First-principles data

Calculations on tetragonal K1 Na2 P1 Se4 in P4̄2₁c with r2SCAN+rVV10 shifted to the HSE06 gap yield a RI at 589 nm (polarization ⊥ c) of 2.30 and a nc(589 nm) of 2.25.
With r2SCAN shifted to the HSE06 gap + spin-orbit coupling, we obtain for monoclinic Bi14 O36 Se5 in C2 a refractive index n for 589 nm light polarised normal to (001) of 2.25, a b-axis refractive index at 589 nm of 2.32 and an index of refraction for a-polarized light (589 nm) of 2.35.
Calculations on monoclinic Ho1 La2 Na3 Se6 in C2/m with r2SCAN+rVV10 shifted to the HSE06 gap yield a refractive index n for 589 nm light polarised normal to (001) of 2.40, an index of refraction for a-polarized light (589 nm) of 2.57 and a b-axis refractive index at 589 nm of 2.57.
With r2SCAN+rVV10 shifted to the HSE06 gap, we obtain for monoclinic C₁₂H₁₂Br₂CdN₂ in C2/c a principal index of refraction at λ = 589 nm with vibration direction 27° from c of 1.67, a b-axis refractive index at 589 nm of 1.91 and a principal refractive index at 589 nm (40° from a) of 2.16.
With r2SCAN shifted to the HSE06 gap + spin-orbit coupling, we obtain for triclinic Bi1 Cl6 H1 K2 in P1 a principal refractive index at 589 nm (43° from a) of 1.83, a principal index of refraction at λ = 589 nm with vibration direction 41° from c of 1.85 and a n (λ = 589 nm, E at 42° to b) of 1.92.
With r2SCAN+rVV10 shifted to the HSE06 gap, we obtain for orthorhombic Ga3 I1 Te3 in Pnma an index of refraction for a-polarized light (589 nm) of 3.09, a b-axis refractive index at 589 nm of 3.15 and a nc(589 nm) of 3.05.
Calculations on tetragonal Al1 La1 O3 in I4/mcm with r2SCAN shifted to the HSE06 gap yield a RI at 589 nm (polarization ⊥ c) of 2.06 and a nc(589 nm) of 2.07. As measured, Al1 La1 O3 (phase not stated) has a refractive index of 4.98 (at 299792 nm, at 1 THz).
Calculations on monoclinic Ba2 O24 P4 V5 in Cm with r2SCAN+U shifted to the HSE06 gap yield a refractive index n for 589 nm light polarised nearly normal to the b–c plane of 1.74, a b-axis refractive index at 589 nm of 1.92 and a principal index of refraction at λ = 589 nm with vibration direction 8° from c of 2.18.
With r2SCAN+rVV10 shifted to the HSE06 gap, we obtain for trigonal Br1 Cd1 Te1 Tl1 in P3m1 a RI at 589 nm (polarization ⊥ c) of 2.90 and a nc(589 nm) of 2.62.
Calculations on monoclinic Se9 Ta2 in C2/c with r2SCAN+rVV10 shifted to the HSE06 gap yield a b-axis refractive index at 589 nm of 2.98, a refractive index n for 589 nm light polarised nearly normal to the b–c plane of 3.09 and a principal index of refraction at λ = 589 nm with vibration direction 9° from c of 4.75.
Calculations on monoclinic Ba1 N3 Re1 in C2/c with r2SCAN shifted to the HSE06 gap yield a principal refractive index at 589 nm (22° from a) of 2.54, a b-axis refractive index at 589 nm of 2.57 and a principal index of refraction at λ = 589 nm with vibration direction 34° from c of 2.75.
Calculations on Cs2BaCo2O6 in C2/m with r2SCAN+U shifted to the HSE06 gap yield a refractive index n for 589 nm light polarised normal to (001) of 1.63, a b-axis refractive index at 589 nm of 2.03 and an index of refraction for a-polarized light (589 nm) of 2.23.
Calculations on rhombohedral Cd1 Mg1 O6 Ti2 in R3 with r2SCAN shifted to the HSE06 gap yield a RI at 589 nm (polarization ⊥ c) of 2.23 and a nc(589 nm) of 2.07.
Calculations on C15H7NO3S in P-1 with r2SCAN+rVV10 shifted to the HSE06 gap yield a n (λ = 589 nm, E at 18° to b) of 1.59, a principal refractive index at 589 nm (16° from a) of 2.28 and a principal index of refraction at λ = 589 nm with vibration direction 35° from c of 2.88.
With r2SCAN+rVV10 shifted to the HSE06 gap, we obtain for rhombohedral Sc1 Te2 Tl1 in R3̄m a RI at 589 nm (polarization ⊥ c) of 4.18 and a nc(589 nm) of 3.89.
With r2SCAN+rVV10 shifted to the HSE06 gap, we obtain for triclinic Br8 Li2 Pu1 Sn1 in P1̄ a principal index of refraction at λ = 589 nm with vibration direction 17° from c of 1.96, a principal refractive index at 589 nm (16° from a) of 2.04 and a n (λ = 589 nm, E at 24° to b) of 2.23.
With r2SCAN shifted to the HSE06 gap, we obtain for monoclinic Ag3 S3 Sb1 in P2₁/c a principal index of refraction at λ = 589 nm with vibration direction 9° from c of 3.16, a refractive index n for 589 nm light polarised nearly normal to the b–c plane of 3.19 and a b-axis refractive index at 589 nm of 3.22. In the lab, Ag3 S3 Sb1 (pyrargyrite) shows a refractive index of 3.084 (at 671 nm, in the basal plane, Li light).
With r2SCAN shifted to the HSE06 gap, we obtain for triclinic In2 O16 Rb2 Te6 in P1̄ a n (λ = 589 nm, E at 35° to b) of 1.87, a principal refractive index at 589 nm (31° from a) of 1.98 and a principal index of refraction at λ = 589 nm with vibration direction 34° from c of 2.02.
Calculations on Rb2LaNdS4 in P2/m with r2SCAN+rVV10 shifted to the HSE06 gap yield a refractive index n for 589 nm light polarised normal to (001) of 2.16, an index of refraction for a-polarized light (589 nm) of 2.29 and a b-axis refractive index at 589 nm of 2.29.
With r2SCAN shifted to the HSE06 gap, we obtain for Na3CuF7 in Cm a principal index of refraction at λ = 589 nm with vibration direction 13° from c of 1.50, a b-axis refractive index at 589 nm of 2.32 and a principal refractive index at 589 nm (40° from a) of 3.05.
With r2SCAN shifted to the HSE06 gap, we obtain for monoclinic O4 P1 Sn1 in C2/m a b-axis refractive index at 589 nm of 1.82, a principal refractive index at 589 nm (16° from a) of 1.83 and a principal index of refraction at λ = 589 nm with vibration direction 14° from c of 1.89.
With r2SCAN shifted to the HSE06 gap, we obtain for hexagonal As1 Na3 in P6₃/mmc a RI at 589 nm (polarization ⊥ c) of 3.01 and a nc(589 nm) of 3.20.
With r2SCAN+rVV10 shifted to the HSE06 gap, we obtain for triclinic Nd1 P1 Se4 in P1̄ a principal index of refraction at λ = 589 nm with vibration direction 14° from c of 2.63, a n (λ = 589 nm, E at 5° to b) of 2.78 and a principal refractive index at 589 nm (19° from a) of 2.85.
Calculations on triclinic C₂₀H₁₈B₂N₂O₁₂ in P1̄ with r2SCAN+rVV10 shifted to the HSE06 gap yield a n (λ = 589 nm, E at 47° to b) of 1.48, a principal index of refraction at λ = 589 nm with vibration direction 22° from c of 1.93 and a refractive index at 589 nm for light polarized in a second direction, also 47° from b of 1.95.